DFT results

RPBE//r2SCAN+rVV10 predicts that the reaction MoOCl4 → MoOCl3* + Cl* on bare tantalum(110) (1.23 nm² supercell) (remark: not checked against measurements; other bonds change too) has an E(adsorbed products) − E(separated reactants), with the surface annealed of -6.36 eV.
RPBE predicts that a single Ru adatom on Co(0001) with Sb in a quarter of its top layer (remark: the adatom is metastable, as it's lower once it enters or rearranges the surface; the added element's arrangement is assumed) has a d(ad–Co), shortest, most stable site of 2.42 Å, an adsorption height at the most stable site, measured from the clean surface's topmost atom of 0.96 Å, an atoms-in-molecules (AIM) charge at the lowest-energy site of -0.11 e and a Hirshfeld spin moment (absolute value) of the adsorbed atom at its global-minimum adsorption site of 1.91 Bohr magnetons.
PBEsol + Boltzmann transport with a constant mean free path predicts that InIrLi<sub>2</sub> [F-43m, no. 216] (at the r2SCAN equilibrium geometry) (remark: the same calculation in r2SCAN missed its lab check; the mean Hall coefficient's sign depends on the scattering that is assumed) has an ordinary R<sub>H</sub> at 295 K (low-field limit, negative if electron-like) of -0.576 ×10⁻¹⁰ m³/C.
HSE06 on r2SCAN geometries gives the double-layer Shockley stacking fault (6,2) on the (0001) basal plane of CSi [P6<sub>3</sub>mc, no. 186] (4H, Zhdanov sequence towards the Si face, 3% out-of-plane compression, work done against this fixed stress included, periodic images of the fault 49 Å apart) (remark: not checked against measurements) a calculated band-gap shrinkage of 0.749 eV, a valence-band offset relative to the perfect crystal (positive when the edge is higher) of 0.018 eV, a CBM shift relative to the perfect crystal of -0.731 eV and a calculated band gap of the perfect crystal of 3.009 eV.
HSE06 (partly with r2SCAN force constants) + T-matrix and Boltzmann transport predicts that a cobalt-on-indium substitution in cubic InP [F-43m, no. 216] (charge state -1, 3 unpaired electrons, free-carrier scattering neglected, defect concentration 1 × 10²⁰ cm⁻³) (remark: the same calculation in r2SCAN missed its lab check on dopants that give free carriers; the defect's scattering is probably a little low; leaves out scattering by the defect's spin or reorientation) has a phonon heat conductivity at a temperature of 200 K of 58.8 W m-1 K-1, a phonon heat conductivity at a temperature of 400 K of 31.4 W m-1 K-1 and a phonon heat conductivity at a temperature of 600 K of 20.7 W m-1 K-1.
r2SCAN+rVV10 predicts that H adatom on freestanding monolayer 1T-SnS<sub>2</sub> has a ground-state charge for electron chemical potential at midgap of 1 e.
RPBE + transition-state theory with r2SCAN vibrations gives the ruthenium vacancy in AlRu [Pm-3m, no. 221] (remark: the same calculation in r2SCAN missed its lab check on diffusion in compounds; uses lower magnetic states in which it wasn't relaxed) a log10 of the defect diffusion coefficient in cm²/s at 300 °C of -19.7.
transition-state theory on rev-vdW-DF2//r2SCAN+rVV10 (no better than guessing on published processes) gives the initial uptake of (cyclopentadienyl)tris(dimethylamido)hafnium with no inhibitor on a-WO<sub>3</sub> (4.1 OH/nm², model of W native oxide) vs. a-SiO<sub>2</sub> (4.1 OH/nm²) (precursor pressure at the surface 10 Pa) (remark: this method missed its lab check on sticking probabilities; first steps on ideal surfaces, not a film's selectivity; one patch of a glass that a learned potential made; the slab has a lower form; this approach missed its lab check on selectivity; uptake on oxidised W may be too high) a log₁₀ of the uptake selectivity ratio, oxidized W over SiO<sub>2</sub>, at 150 °C of 0.0, a log₁₀ of the uptake selectivity ratio, oxidized W over SiO<sub>2</sub>, at 250 °C of 0.0 and a log₁₀ of the uptake selectivity ratio, oxidized W over SiO<sub>2</sub>, at 350 °C of 0.0.
transition-state theory on r2SCAN+rVV10 (no better than guessing on published processes) gives the initial uptake of tetrakis(dimethylamido)hafnium after the inhibitor chlorotrimethylsilane (100 Pa; a layer with a one-molecule gap in each cell wherever it stays) on bare W(110) vs. a-HfO<sub>2</sub> (6.7 OH/nm²) (precursor pressure at the surface 10 Pa) (remark: this method missed its lab check on sticking probabilities; first steps on ideal surfaces, not a film's selectivity; one patch of a glass that a learned potential made; this approach missed its lab check on selectivity; uptake on HfO2 is rough; uptake on W(110) may be too high) a log10 of the uptake selectivity for W(110) over HfO<sub>2</sub> (ratio of rates) at 150 °C of 0.0 and a log10 of the uptake selectivity for W(110) over HfO<sub>2</sub> (ratio of rates) at 250 °C of 0.0.
r²SCAN predicts that missing O atom with H added, near the boundary of amorphous SiO<sub>2</sub> on amorphous InGaZnO<sub>4</sub> (1.3 Å from interface 1 on the amorphous InGaZnO<sub>4</sub> side) (remark: one site in one model; a lower structure may be missing; the passivant doesn't stay bonded at the defect; includes a wider rearrangement of the stack; not checked against measurements) has a binding energy (positive if bound) relative to interstitial H 6.0 Å into the amorphous InGaZnO<sub>4</sub>, Fermi level at the VBM of amorphous InGaZnO<sub>4</sub> of 0.06 eV, a binding energy versus interstitial H 6.0 Å into amorphous InGaZnO<sub>4</sub>, positive if bound, E<sub>F</sub> at the center of the a-InGaZnO<sub>4</sub> band gap of 0.06 eV and a binding energy (positive if bound) relative to interstitial H 6.0 Å into the amorphous InGaZnO<sub>4</sub>, Fermi level at the CBM of amorphous InGaZnO<sub>4</sub> of 0.06 eV.
ωB97X-D3(BJ) gives the homogeneous gas-phase protolytic reaction between GaF<sub>3</sub> and HCOOH producing Ga(HCOO)F<sub>2</sub> and HF an entropy of activation at 298 K with respect to the free reactants (singlet channel, 1 bar standard state) of -159.2 J/(mol K) and a ZPE(TS) − ΣZPE(isolated reactants) for the singlet path of 1.0 kJ/mol.
PBE0-D3(BJ) on r2SCAN+rVV10 geometries predicts that the reaction B-O + H2 → B-H + H-O of one molecule with one B-O bond in borophosphosilicate glass with three B and two P to 14 Si (modelled as Si28B6P4O75) (at one 1.36 Å bond picked for a low product, with the attacked B bonded to 3 O, and the leaving O to 1 B and 1 Si at an angle of 149° to the bond) (remark: the glass is a bond-switching model) has a calculated Γ-point band gap of the cell before the molecule is introduced of 7.81 eV, a calculated E<sub>g</sub>(Γ) of the cell in the reactant complex of 7.85 eV, a calculated E<sub>g</sub>(Γ) at the transition state of 7.75 eV and a calculated E<sub>g</sub>(Γ) of the product cell of 7.83 eV.
optB88-vdW//r2SCAN+rVV10 gives the reaction HfCp2Me2 → Hf(C5H5)2Me* + Me* (HfCp2Me2 = bis(cyclopentadienyl)dimethylhafnium) at a full inhibitor layer of ethanol (bound by EtOH → C2H5O* + ½ H2; 6.7 per nm²), less one molecule per cell, on bare tungsten(110) (1.48 nm² supercell) (remark: not checked against measurements; a product has no bond to the surface, and might desorb; the reference layer relaxed to a lower form) a reaction energy from the separated reactants to the adsorbed products of 0.59 eV.
PBEsol ΔSCF on r2SCAN+rVV10 geometries gives a C atom (in C2H6Al; bonded to 3 H and Al; one of 2 alike) of the adsorbed product of the step O-SiMe3* + AlMe3 → O-AlMe2* + SiMe4 (earlier: SiMe3(NMe2) binds at O-H and loses NMe2 as HNMe2) on (101) surface of α-cristobalite SiO<sub>2</sub> with a single-silanol density of 4.9 nm⁻² (surface coverage 0.61 nm⁻²) (remark: not checked against measurements; the product may have lower forms) a C 1s core-electron binding energy shift (ΔCEBE) relative to C attached to 3 H and Al in an isolated Al(CH3)3 molecule of -0.38 eV.
HSE06 gives a-Ga-Zn-O (Ga:Zn = 2:1) containing an O_i defect (at a site where it rests at charge 0 as a peroxide ion, with O bonded to Ga at 1.89 Å, Zn at 2.10 Å, and O bonded to Ga at 1.95 Å, Zn at 2.16 Å, Zn at 2.22 Å) (remark: a learned potential made the glass; not checked against measurements, and a related check on crystals missed; a single hole may be bound too weakly; one site in one model; includes a lasting rearrangement of the glass) an effective correlation energy U of -0.98 eV.
ωB97M-V//ωB97X-D3(BJ) predicts that the gas-phase dissociative ionization e⁻ + NbCl4(NHMe) → NbCl3(NHMe)⁺ + Cl + 2 e⁻ (remark: not checked against measurements) has a thermodynamic energy threshold E<sub>thr</sub> at 0 K of 10.23 eV.